Computed values

AlNiGe in F$\bar{4}$3m, cubic, under an applied pressure of 4 GPa by N12 -> frequency of the lowest Γ-point optical mode (negative values denote imaginary frequencies) 229.3 1/cm
ordered RuGa$_{0.5}$Al$_{0.5}$ in Fm$\bar{3}$m, cubic, cell parameters taken from Co$_2$GaAl by PET-OMAD-S (machine-learned potential) -> frequency of the lowest Γ-point optical mode (negative values denote imaginary frequencies) 241.6 1/cm